DFT results

Task: estimate the r2SCAN result for SnV2S5Te [P3m1] (+1% biaxial strain in the (0001) plane).
Answer: density of states N(E) averaged over approximately EF ± 0.2 eV 0.156 states/eV per atom, spin polarisation of the electronic states near the Fermi level 79.47 % and max. atomic spin moment ms 1.294 μB